Calculated properties

Calculations on α-HFeO<sub>2</sub> (without spin polarization) with PBE yield an electronic density of states near the Fermi level (within about 0.4 eV) of 0.748 states/eV per atom.